Calculated properties

According to ωB97M-V/SMD//B3LYP-D4, HF-induced Si–Si bond scission in the silicon model cluster SiH(SiH3)2–SiH3 in the aqueous phase (1 further explicit water, etchant at 1 mol/L, associative path) (remark: this method missed its lab check) has a maximum Gibbs energy rise from the reactants or any minimum to a later transition state at 25 °C of 159.6 kJ/mol, a log10 of the Eyring rate constant per bond (s⁻¹) at 25 °C and 1 M etchant of -15.2 and a common logarithm of the per-bond second-order rate constant k2 in L mol⁻¹ s⁻¹ (Eyring theory, 25 °C, infinite dilution) of -15.2.

At the RPBE level, S on the Co site at the CSL interface between Si-terminated CoSi2(111) and Ta-terminated TaN(0001) in the WC structure (one impurity atom per 0.86 nm², near-coincidence match of 7:12 surface cells, in-plane rotation 10.9°, misfit accommodated by straining TaN -2.2% and -2.2%) (remark: not checked against measurements; an idealized interface, with no sites tried inside the TaN) shows a min E_seg vs. substitutional solute in bulk CoSi2 (E_seg < 0: segregation favored) of -0.14 eV.

At the r2SCAN level, an O atom (neighbours Ga at 1.84 Å (which has 4 O), Ga at 1.84 Å (4 O), Zn at 2.06 Å (4 O); 2.35 Å from the defect) at an O vacancy (charge +2; the missing O was bonded to 3 Ga and 1 Zn; nearest metals Zn at 2.3 Å, Ga at 2.4 Å, Ga at 2.5 Å, Ga at 2.6 Å and Ga at 3.2 Å) in a-GaZnO (Ga:Zn = 5:1) (remark: such values missed their lab check; a learned potential made the glass; includes a lasting rearrangement of the glass) shows a C_Q (e²qQ/h) of ¹⁷O of 5.32 MHz and an electric-field-gradient (EFG) asymmetry η of 0.21.

According to r2SCAN, an O atom (bonded to 2 In and 2 Zn; 3.34 Å from the defect) at interstitial H (charge -1; as H on metal; nearest metals In at 2.0 Å, In at 2.1 Å, In at 2.8 Å, In at 3.0 Å and Zn at 3.0 Å) in a-InZnO (In:Zn = 2:1) (remark: not checked against measurements; a learned potential made the glass; usually not the lowest form at this charge; includes a lasting rearrangement of the glass; without the cell's charged background, about 0.2 eV higher per unit of positive charge; with the core hole its sign may differ) has an initial-state O 1s core-level binding energy shift relative to the O average in the defect-free film of 0.35 eV and a ΔEB(O 1s, initial state) with respect to the same site in the defect-free cell of 0.05 eV.

At the r2SCAN+rVV10 level, a shorted capacitor of polar (Pca21) Hf0.5Zr0.5O2 (001) between Ti-ended TiN(111) electrodes (8 cation planes thick, ordered alloy, rock-salt TiN strained to fit the film, abrupt single-domain model, polarization counted from cubic fluorite, with 1/2 O added for each outermost cation at its top interface) (remark: not checked against measurements; electrons in the film probably pin an interface's barrier; such voltages were far off in lab checks, mostly with the wrong sign) shows an internal bias voltage at zero displacement field (top minus bottom electron barrier height) of -0.01 V.

According to BEEF-vdW on rev-vdW-DF2 geometries, an ordered monolayer of the phosphonic acid C4H11O3P (R-PO(OH)2 → RPO3H* + H*, R = butyl, H* on a surface anion) on clean rutile GeO2(110) (packing density 3.74 molecules/nm², 2 per supercell) (remark: this kind of calculation missed its lab check; sensitive to the slab's thickness; such changes were mostly too negative; a proton has passed between the heads, so the equation gives their average form) has a vacuum level shift ΔE_vac on coating, excluding band bending of -2.16 eV.

According to optB86b-vdW on r2SCAN geometries, V on Ta's site in TiTaN2 (I41/amd) (an ordered alloy) (remark: not checked against measurements) has a defect formation energy of dissolved V, chemical potentials fixed by bulk V and bulk Ta of 0.03 eV.

According to HSE06, the Cr interstitial (Cr_i) in bromellite (BeO) (remark: the guest may have taken a host atom's site) has a nearest-neighbour distance dNN of Cr (neighbour: O), charge -1 of 1.93 Å and a nearest-neighbour distance dNN of Cr (neighbour: O), charge -2 of 1.88 Å.

According to r2SCAN+rVV10, ferroelectric t-BaTiO3(001) (space group P4mm) between O-terminated IrO2(110) electrodes in short circuit (11 cation planes thick, ending in BaO, rutile IrO2 strained to fit the film, single domain, polarity named as it started, at the interface that the polarization points toward) (remark: not checked against measurements; the film didn't stay uniform, so its phase and any polarization are only the starting ones; an interface reacted) has a density of atomic contacts across the interface between film-side Ba and electrode-side Ir of 14.0 per nm², a shortest contact distance between film Ba and electrode Ir atoms of 3.33 Å and a mean contact distance between the film's barium and the electrode's iridium atoms of 3.76 Å.

At the PBEsol level, the band of the symmetric Ir-O stretch of OH bonded to two Ir (one mode per cell) at the reacting site after the step Ru(EtCp)2 → C14H17Ru* + H* (Ru(EtCp)2 dissociates at a C-H bond of an ethyl's CH3) on iridium(111) carrying a quarter monolayer of oxygen in fcc hollows, (2×2) (slab model with a cell area of 1.0 nm²) (remark: the product may have lower forms) shows a mean bond length ⟨r⟩ of the stretching bonds of 2.147 Å.

At the HSE06 at r2SCAN's lattice level, substitutional S next to substitutional Se (S_Si–Se_Si) in Si (+1 charge state, C_3v configuration) shows a ⟨d(S–Si)⟩ (defect S, 3 neighbors, 64-site cell, 1 k-point) of 2.284 Å.

According to HSE06 on r2SCAN geometries, the recoil ejection of F from the surface of fluorinated m-ZrO2(-111) (18.0 F/nm²) (momentum imparted along the outward normal to the topmost atom, F, held to the surface by 1 F-Zr bond, 1.33 nm² surface cell at 0 K) (remark: not checked against measurements) has an energy required to fully detach neutral F without re-optimisation of any atomic positions of 6.37 eV.

At the rev-vdW-DF2 level, NH2NH adsorbed on Ru(0001) precovered with 1.3 cod per nm² (1.59 nm² cell, cod: 1,5-cyclooctadiene) (remark: this method missed its lab check on clean surfaces; the clean surface's cell may differ in width) shows a shift in adsorption energy vs. the clean surface (positive if weaker) of 0.34 eV.

According to r2SCAN, a free-standing 0.65 nm thick (111) film of HfN (Fm-3m, cubic) (5 atomic planes, both outermost planes Hf, [1-21] transport at 300 K) (remark: not checked against measurements; magnetic here, unlike the bulk, perhaps spuriously) has a ballistic conductance per unit width of 4.66 G₀/nm, a ballistic electrical conductance divided by cross-section area of 0.555 ×10¹⁵ S/m², a ballistic G/A as a fraction of the bulk value of 0.480, a CRTA conductivity divided by the bulk value at identical τ of 0.177 and a relative contribution of the majority spin channel to the total ballistic conductance of 28 %.

According to r2SCAN+rVV10//rev-vdW-DF2, the reaction Al(iPr-amd)(C2H5)* → Al(iPr-amd)* + C2H5* on Al-terminated NiAl(100) (iPr-amd: N,N'-diisopropylacetamidinate) (remark: the same calculation in rev-vdW-DF2 missed its lab check; the barrier may be far too high, as the top wasn't joined to the reactant; no saddle, as the path falls straight to the products) has a maximum energy along the proposed reaction path, relative to the adsorbed reactant of 1.26 eV.

According to RPBE on rescaled r2SCAN geometries, a free-standing 0.29 nm thick (110) film of Ta2Si (I4/mcm, tetragonal) (3 atomic layers, Ta termination top and bottom, bulk-truncated d12(Ta–Si) = 0.75 Å) (remark: the relaxation wasn't fully converged; functionals differ widely on its moments; another spin state competes) has a highest atom-resolved magnetic moment of 0.13 Bohr magnetons, a minimum local magnetic moment (negative if antiparallel to the largest) of 0.00 Bohr magnetons and a signed sum of atomic magnetic moments in the 4-atom cell of 0.16 Bohr magnetons.

At the PBEsol on HSE06 geometries level, K replacing Ga (K_Ga) in GaN (charge +1, spin 3/2, about Cs symmetry, nucleus: Ga with 4 N at 1.95 Å, 2.79 Å from the atom with the most spin) (remark: a state with opposed spins is lower; the ground state is unsure; the isotropic part lacks core polarization) shows an isotropic hf interaction constant a of ⁶⁹Ga of -2.23 MHz and a Ga-69 dipolar hyperfine constant A_dip (A∥ = A_iso + 2A_dip) of 0.13 MHz.

According to RPBE on r2SCAN geometries, Si on W's site in amorphous Ta40W35Si25 (mean over sites) (remark: not checked against measurements; a learned potential made the glass; only 1 site gave a value; sites were chosen for an easy hop of the host's atom) has a binding energy to a neighboring W vacancy (positive = attractive) of 0.29 eV, an activation barrier for a jump into an adjacent vacant W site of 1.58 eV and a Q − Q_self for the vacancy hop, with W as the self-diffusing atom (barrier difference less binding) of -1.30 eV.

According to r2SCAN on a learned potential's geometries, one oxygen atom introduced into the amorphous TiB2 structure (averaged over structural models) (remark: a learned potential made the glass; too high, as those sites weren't relaxed in DFT) has a median site energy of the other sites relative to the most stable site of 3.25 eV.

At the r2SCAN-D4//ωB97X-D3(BJ) level, the gas-phase ligand exchange Rh(acac)(cod) + AlI3 → Rh(cod)I + Al(acac)I2 (acac: acetylacetonate, cod: 1,5-cyclooctadiene) (remark: not checked against measurements; a far lower saddle may exist) shows a singlet TS enthalpy at 298 K with respect to the isolated reactants (step 2 of 2) of -123.4 kJ/mol.

According to rev-vdW-DF2, the band of the O-H stretch of weakly hydrogen-bonded OH bonded to Ga (one mode per cell) at the reacting site after the step O-H* + AlMe3 → O-AlMe2* + CH4 on a-InGaZnO4 (6.9 OH/nm²) (slab model with a cell area of 1.2 nm²) (remark: one small patch, and a learned potential made the glass; the product may have lower forms) has a mean bond length ⟨r⟩ of the stretching bonds of 0.975 Å.

According to ωB97M-V/C-PCM//B3LYP-D4, the aqueous oxidation of the Si-H bond of Si(OH)-H on an edge of a ten-atom cage cut from silicon and capped with H, as on a (100) face (a cluster model of silicon) by H2O2 with F⁻ (3 more H2O in the explicit shell, preassociated etchant at 1 mol/L, alternative to the lowest route, oxidation via several elementary steps) (remark: this method missed its lab check; probably too high, as this functional overestimates saddles with a long O-O bond) has a maximum Gibbs energy rise from the reactants or any minimum to a later transition state at 25 °C of 99.1 kJ/mol.

At the r2SCAN on HSE06 geometries level, copper at the boron position in cubic boron nitride (charge -1, spin 1/2, about Cs symmetry, nucleus: B with 4 N at 1.51 to 1.59 Å, 2.57 Å from the atom with the most spin, mean of 2 alike) shows a boron-11 quadrupole coupling constant (QCC) of -0.58 MHz and a net spin within the atom's Voronoi cell of 0.002 electrons.

At the B2GP-PLYP-D3(BJ)//ωB97X-D3(BJ) level, the gas-phase ion-pair formation e⁻ + MnCp(CO)2(NCMe) → MnCp(CO)(NCMe)⁻ (rearranged) + CO⁺ + e⁻ (NCMe: acetonitrile) (remark: not checked against measurements; the double hybrid and the other functionals disagree; a ground state's spin is unsure) shows a thermochemical reaction threshold ΔE(0 K) of 16.38 eV.

At the PBEsol ΔSCF on r2SCAN+rVV10 geometries level, an O atom (in HO2; bonded to H and O; donating an H bond to O) of reacted O3 (split into HO2 (with H from the slab, on Hf) and H2NO (with NH2 from the slab, with no bond to the surface)) on monoclinic HfO2(001) after amination, with bridge-bonded NH2 at 3.8 nm⁻² and bridge-bonded OH at 3.8 nm⁻² (adsorbed at a surface density of 0.95 × 10¹⁴ per cm²) (remark: its lab check passed, but had no case like this; the surface is metastable, as it has a lower form; other products may be lower; less sure, as electrons probably drifted into a level that the hole pulls down) shows an O 1s binding energy (referenced to the vacuum level of the adsorbate-free surface, calibrated to one measured line) of 537.47 eV and an oxygen 1s core-electron binding energy shift (ΔCEBE) from the same level in the substrate of 2.65 eV.

According to HSE06 ΔSCF on r2SCAN+rVV10 geometries, a C atom (in a molecule with no bond to the surface; bonded to 3 H and C) of intact adsorbed BuPO3H2 on α-cristobalite SiO2(101) with 2.4 OSiMe3 and 2.4 OH per nm² (coverage 0.61 per nm²) (remark: not checked against measurements; one of several forms of this termination) has a core-level C 1s binding-energy shift (relative to C bonded to 3 H and C in gaseous BuPO3H2) of -0.54 eV.

At the harmonic transition-state theory on rev-vdW-DF2 level, the reaction CH2N* → CH2* + N* on Al-terminated Ni2Al3(10-11) (remark: this method missed its lab check on barriers; a structure isn't fully relaxed) shows a log10 of the forward rate coefficient in s⁻¹ at 200 °C of 2.9, a log10 of the forward rate coefficient in s⁻¹ at 300 °C of 4.8, a log10 of the forward rate coefficient in s⁻¹ at 400 °C of 6.2 and a log10 of the site-normalized backward rate constant in s⁻¹ at unit coverages, 300 °C of -6.3.

According to HSE06, interstitial O in a stack of amorphous HfO2 and amorphous SiO2 between TiN(001) electrodes with 1.7 more O per nm² (4.2 Å from the electrode's outer plane at interface 1 (with the amorphous HfO2), in the amorphous HfO2, 8.6×10¹³ per cm²) (remark: one site in one model; the defect moves or rebonds away from this site; includes a wider rearrangement of the stack; only one void was searched; not checked against measurements) has a defect formation energy, EF set by the metal electrode, μ from the total energy of the O2 molecule of -3.83 eV.

According to HSE06, Ir replacing Al (Ir_Al) in AlIn3As4 (P-43m, cubic) (atomically ordered alloy) (remark: spin-orbit coupling matters here, and is left out; less sure for a partly filled d or f shell; a charge may not be stable) has a transition level ε(2+/+) measured from the VBM of 0.27 eV and a transition level ε(2+/+) measured down from the CBM of 0.77 eV.

According to DD-PBE0 on HSE06 geometries, Si replacing La next to Y replacing La (Si_La–Y_La) in hexagonal La2O3 (charge 0, spin 1/2, about Cs symmetry, nucleus: La with 7 O at 2.35 to 2.76 Å, 3.98 Å from the atom with the most spin, mean of 2 alike) (remark: this charge is never the stable one) has a net spin within the atom's Voronoi cell of 0.006 electrons.

At the HSE06 on r2SCAN geometries level, a Zn atom (bonded to 6 O; 3.85 Å from the defect) at an O vacancy (charge +2; the missing O was bonded to 2 Ga and 2 Zn; nearest metals Ga at 1.9 Å, Zn at 2.2 Å, Zn at 2.3 Å, Ga at 3.3 Å and Zn at 3.6 Å) in a-GaZnO (Ga:Zn = 1:1) (remark: such values missed their lab check; a learned potential made the glass; includes a lasting rearrangement of the glass) shows a nuclear quadrupole coupling constant C_Q of ⁶⁷Zn of 13.0 MHz.

At the TASK level, near-interfacial O_i defect in an a-HfO2/a-InGaZn4O7 stack (0.5 Å into the amorphous InGaZn4O7 from interface 1, bonded to 1 Ga + 1 In + 2 Zn at charge 0, bonded to 1 Ga + 1 In + 2 Zn at charge -2) (remark: one site in one model; includes a wider rearrangement of the stack; the defect moves or rebonds away from this site; the same calculation in HSE06 missed its lab check) shows an effective correlation energy U_eff at charge state -1 of -0.14 eV.